Calculated properties

- a-GeSe, reaction Ge-Ge + H2O → Ge-OH + H-Ge of one molecule with one Ge-Ge bond, average of 3 typical bonds: r²SCAN+rVV10 (remark: barely checked against measurements; a learned potential made the glass; probably about 0.2 eV too low, to judge by coupled cluster on molecules; many such bonds gave no path; at some sites the attacked bond doesn't fully break; at some sites it includes the molecule's move from another atom, where it may react more easily) barrier height from the molecule's lowest-energy configuration adjacent to the bond 2.08 eV